monoclinic Li2CdSiS2Se2 (No. 6) was studied in PBEsol, where its hole mass (harmonic mean over directions) equals 0.761 m_e, its median energy of the optical transitions equals 5.867 eV and its energy relative to the Fmm2 order equals 0.731 meV/atom.

orthorhombic CaVO3 (Pnma) was studied in r2SCAN, where its bulk modulus equals 206 GPa.

orthorhombic Ta4Co3Ni (No. 38) was studied in PET-OMat-S (machine-learned potential), where its formation energy equals -0.19 eV per atom.

Within r2SCAN, orthorhombic Hf3NbCN3 (No. 38) (-0.5% (001) biaxial strain) is found to have a lattice constant a of 3.183 Å, a lattice constant b of 6.379 Å, a lattice constant c of 9.079 Å, a density of 12.30 g/cm³, a mean distance to the nearest neighbour of 2.228 Å and a shortest distance from C to its first shell of neighbours of 2.199 Å.

Within evGW@r2SCAN, Mg2SnSiN4 (I-4) (-4.5% biaxial strain in the (001) plane) is found to have a theoretical smallest direct gap of 4.450 eV.

monoclinic C26H16Te2 (No. 13) was studied in r2SCAN+D3(BJ), where its density equals 1.932 g/cm³, its mean distance to the nearest neighbour equals 1.200 Å, its lattice constant a equals 18.31 Å, its lattice constant b equals 6.336 Å, its lattice constant c equals 8.837 Å and its β of the conventional cell equals 101.9 °.

Within TM, ReWMo2Se8 (Imm2) is found to have a density of states within about 0.4 eV of the Fermi level of 0.235 states/eV per atom.

Within PBEsol, InGaB2N4 (I-42m) is found to have a hole mass (harmonic mean over directions) of 0.467 m_e, a shear modulus (Hill average) of 140.0 GPa, a Young's modulus (Hill average) of 351.3 GPa, an elastic constant C11 of 354.3 GPa and an elastic constant C12 of 169.2 GPa.

Within r2SCAN, Co3Pt2Pd2Ni (P-4m2) is found to have a net magnetic moment of 1.08 μB per atom.

Within MACE-MPA-0 (machine-learned potential), monoclinic Pb4ZnTe5 (No. 12) is found to have a volume of 33.1 Å³ per atom.

Na2LiWO3H3 (R3) was studied in PBEsol, where its mean electron effective mass equals 3.21 electron masses.

NbPt4Se8Te2 (P3m1) was studied in PBEsol+SOC, where its density of states within about 0.4 eV of the Fermi level equals 0.403 states/eV per atom.